Computed values

Task: estimate the HSE06 on r2SCAN geometries result for an O atom (bonded to 1 In, 1 Ga and 1 Zn at 1.82 to 2.11 Å) in amorphous InGaZnO4 (cooled at 3 K/ps) (defect-free, quenched sample 4) (remark: such values missed their lab check; a learned potential made the glass; the sign means little, as η is near 1).
Answer: quadrupole coupling C_Q of ¹⁷O 4.06 MHz